We ran HISS on substitutional F at the O site in amorphous InGaZnO4 quenched at 270 K/ps (at an O site originally bonded to Ga at 1.88 Å, In at 2.08 Å, Zn at 2.28 Å, In at 2.36 Å) (remark: a learned potential made the glass; not checked against measurements; one site in one model; includes a lasting rearrangement of the glass) and found that its Fermi level, counted upwards from the conduction band minimum, at which the ion takes two electrons and parts into a neutral O vacancy and a distant ion (charge +1) is 0.04 eV. We ran LAK on r2SCAN geometries on 3C-SiC:Ti (F-43m, [Ti] = 1.5×10²¹ cm⁻³, 3.12% of C sites) (periodic array of neutral dopants, at the undoped r2SCAN lattice, site symmetry 3m, no spin-orbit coupling) (remark: not checked against measurements) and found that its theoretical mean energy of the lowest Ti d level in the gap (above the valence band edge) is 1.27 eV, its theoretical bottom of the lowest Ti d level in the gap (above the valence band edge) is 1.09 eV, its theoretical top of the lowest Ti d level in the gap (above the valence band edge) is 1.41 eV, its filling of the lowest Ti d level in the gap is 100 % and its share on Ti of the lowest Ti d level in the gap is 45 %. We ran HSE on the Ca–Cl complex (Ca_Ga–Cl_O) in beta-gallium oxide (C2/m, monoclinic) (charge +1, spin 1/2, on the O site with 3 Ga at a mean 1.91 Å and the Ga site with 6 O at a mean 2.00 Å, about C1 symmetry, nucleus: O with 3 Ga at 1.86 to 1.96 Å, 2.71 Å from the atom with the most spin) and found that its principal component of A(¹⁷O) with the smallest absolute value is -1.05 MHz, its ¹⁷O A-tensor eigenvalue of intermediate magnitude is -1.38 MHz, its largest-magnitude principal value of the ¹⁷O hyperfine tensor is -27.4 MHz and its core correction A1c to the ¹⁷O Fermi-contact hyperfine coupling is 7.01 MHz. When Mg replacing Cu at the coincidence interface between the Al-terminated (001) face of θ-phase CuAl2 and a graphene bilayer (one solute atom per 1.08 nm², matched at 3:20 surface cells, rotated by 15°, graphene strained by 3.5% and -0.4%) is calculated with RPBE+D4 (remark: not checked against measurements; an idealized interface, with no sites tried inside the graphene; its dispersion energy is unsure; its electronic state is unsure; the solute relaxes over 1 Å off that site), the min E_seg vs. substitutional solute in bulk CuAl2 (E_seg < 0: segregation favored) is -0.65 eV.